First-principles data

compound	symmetry	functional	alloy formation energy referenced to the P3121 phases of selenium and tellurium [meV/atom]
Te2Se	C2	LDA	-12.07